DFT results

a-InGaZnO4 (low density, 5.53 g/cc), Zn atom (bonded to 4 O; 3.03 Å from the defect) at interstitial H (charge -1; as a hydroxyl; nearest metals Zn at 2.3 Å, Zn at 2.4 Å, Ga at 3.0 Å, In at 3.0 Å and Zn at 3.0 Å); r2SCAN (remark: such values missed their lab check; a learned potential made the glass; metals trap two of the electrons, and in HSE06 such forms are almost never as stable as charge +1; includes a lasting rearrangement of the glass; the sign means little, as η is near 1); quadrupole coupling C_Q of ⁶⁷Zn 30.3 MHz; field-gradient asymmetry η 0.96